DFT results

Calculations on H interstitial near the HfO2–Ge(001) interface (1.4 Å into the amorphous HfO2 from interface 2, the lower (001) face of Ge against HfO2, bonded to 1 O at charge +1, bonded to 2 Hf at charge -1, Fermi level at the VBM of Ge, against H2 molecules) with HSE06 (remark: one site in one model; includes a wider rearrangement of the stack; its depth differs with its charge; not checked against measurements) yield a formation energy of the defect with charge q = -1 of 2.78 eV.